First-principles data

α-cristobalite SiO2(101) surface with 4.9 single silanols/nm², etch step (*O)3SiH + HF(g) + H2O(g) → (*O)3SiF + H2(g) + H2O(g) (HF replacing H, with H2O as the proton's relay), simulation cell of 1.63 nm²
functional: r²SCAN+rVV10
length of the new Si-F bond in the product: 1.58 Å

silicon (100)-(2×1) with a single fluorine on each dimer atom, etch step (*Ge)2SiF2 + HF(g) → (*Ge)SiF3 + *GeH (HF breaking the Si-Ge back bond; once the site has reacted with 1 F2; Ge in place of three of the site's Si neighbours), surface area of 1.18 nm² per cell
functional: r²SCAN+rVV10
length of the new Si-F bond in the product: 1.59 Å
length of the new Ge-H bond in the product: 1.53 Å

β-Si3N4(0001) with 6.0 NH2 and 6.0 NH per nm², etch step (*N)2SiF2 + HF(g) + iPrOH(g) → (*N)SiF3 + *NH + CH3(CH(CH3)(OH))(g) (HF breaking the Si-N back bond, with iPrOH as the proton's relay; once the site has reacted with 1 HF; the site also has a dative bond to *NH2), 1.50 nm² cell
functional: r²SCAN+rVV10
length of the new Si-F bond in the product: 1.69 Å
length of the new N-H bond in the product: 1.01 Å